First-principles data

[one-shot HSE06 on r2SCAN+rVV10 orbitals and geometries] free-standing fluorite (Fm-3m) CeO2(111) slab with 5 cation layers, with 1 × (O replaced by 2 Cl) on each face per 51 Å² cell (remark: not checked against measurements; the k-mesh can miss a band edge): ionisation energy (mean of both faces) = 8.15 eV
[DFT-r2SCAN] Al at the coincidence interface of Ru(0001) with TiN(001), one solute atom per 1.01 nm², matched at 16:11 surface cells, rotated by 4.3°, TiN strained by 3.1% and -0.2% (remark: this method missed its lab check; an idealized interface, with no sites tried inside the TiN): Rice-Wang change in cleavage work per impurity atom (negative when embrittling), impurity left on the TiN side of the cleaved interface = 2.26 eV, shift in the work of separation per unit interface area due to segregation, for cleavage leaving the solute on TiN = 0.36 J/m^2
[RPBE on r2SCAN geometries] AlMo3 (Pm-3n, no. 223), Zr_Al, rich limits set by the pure elements or spontaneous vacancies, ignoring other compounds (remark: not checked against measurements): defect formation energy of dissolved Zr, Mo-rich chemical potentials, bulk Zr reference = 0.99 eV, defect formation energy of dissolved Zr, Al-rich chemical potentials, bulk Zr reference = 1.91 eV
[r2SCAN-D4//ωB97X-D3(BJ)] gas-phase proton-transfer reaction SiBr4 + CH3SH → SiBr3SCH3 + HBr (remark: the same calculation in ωB97M-V missed its lab check on activation energies; part of the path wasn't followed, so the barrier may be higher): activation enthalpy at 298 K relative to the separated reactants on the singlet surface = 92.1 kJ mol⁻¹
[PBEsol on r2SCAN geometries] Os (osmium) (P63/mmc, no. 194), Be diffusion by exchange with a vacancy, on Os's site, paired with a vacancy of Os (remark: not checked against measurements): activation energy for migration in three dimensions = 2.48 eV, maximum saddle-point energy of the dopant-moving jumps, with the lowest dopant–vacancy pair as zero = 0.55 eV, solute–vacancy binding energy (positive = attractive) = 0.28 eV
[B3LYP-D4/C-PCM] aqueous cleavage of the Si-As bond of SiH2(OH)-AsH2 (a cluster model of arsenic-doped silicon) by water (helped by NH3), 3 further explicit waters, etchant at 1 mol/L, associative path (remark: this method missed its lab check): free energy rise between the two structures that determine the ωB97M-V barrier (25 °C) = 58.0 kJ mol⁻¹
[HSE06 on r2SCAN geometries] In-Ga-Zn oxide (amorphous, 2:1:3 metal atomic ratio), In atom (bonded to 6 O; 3.78 Å from the defect) at an O vacancy (charge 0; the missing O was bonded to 1 Ga and 3 Zn; nearest metals Ga at 1.6 Å, Zn at 1.7 Å, Zn at 1.9 Å, Zn at 2.4 Å and Zn at 3.4 Å) (remark: such values missed their lab check, which had only other elements; a learned potential made the glass): ¹¹⁵In quadrupole coupling C_Q (eQV_zz/h) = -344 MHz
[DFT-HSE06] P on Se's site in free-standing monolayer WSe2 (2H) under 2% biaxial compression (remark: depends on the cell's size; not checked against measurements): formation energy when neutral (from black P and solid Se) = 1.59 eV
[DFT-PBEsol] cubic rocksalt (B1) GaN with beryllium and tin substituting 12.5% and 12.5% of the cations, respectively, stress-free, one quasi-random Ga36Be6Sn6N48 cell (remark: the same calculation in r2SCAN+rVV10 missed its lab check): energy above the wurtzite phase = 726.6 meV per formula unit
[LAK on r2SCAN geometries] amorphous Ga-Zn mixed oxide with a molar Ga-to-Zn ratio of 1:1, O atom (of a hydroxyl; neighbours Ga at 1.89 Å (which has 4 O), Ga at 2.15 Å (5 O); H at 0.999 Å; 1.0 Å from the defect) at interstitial H (charge +1; as a hydroxyl; nearest metals Ga at 2.4 Å, Zn at 2.6 Å, Zn at 2.6 Å, Ga at 2.6 Å and Zn at 2.7 Å) (remark: such values missed their lab check; a learned potential made the glass): ¹⁷O NMR quadrupolar coupling parameter C_Q = 6.34 MHz, ηQ = 0.33
[PBEsol on r2SCAN geometries] an extra Mn atom in organosilicate glass (SiCOH) with CH2 as a quarter of its bridges, charge +2, Fermi level at mid-gap, mean over cells' lowest sites (remark: not checked against measurements; the glass is a bond-switching model): dissolution energy relative to bulk Mn = 4.33 eV, solution energy relative to an isolated Mn atom = -0.22 eV
[optB88-vdW on rev-vdW-DF2 geometries] clean alpha-Al2O3 (1-102), ordered monolayer of the amine C10H6F17N (R-NH2 → RNH2*, R = 1H,1H,2H,2H-perfluorodecyl), 3.08 molecules per nm², 3 per cell (remark: this kind of calculation missed its lab check; such changes were mostly too negative): coating-induced vacuum level shift without band bending = -1.05 eV